Formula, Space group, Functional, Shear modulus (VRH average) [GPa], E_Hill [GPa], ν_VRH, Polycrystalline longitudinal sound velocity [km/s], Shear sound speed (polycrystalline) [km/s]
Sr4HfGe3O12, P-1, PBEsol, 80.95, 210.2, 0.298, 6.489, 3.478